Simulation summary

r²SCAN-L predicts that CsCl-type RuHf has a net magnetic moment of 0.0 μB per atom.